DFT results

Al₃BP₄ in P-43m by WC (remark: doubtful: it includes the strain energy of another functional's geometry) => ΔH_mix relative to BP (F-43m) and AlP (F-43m) 159.4 meV/atom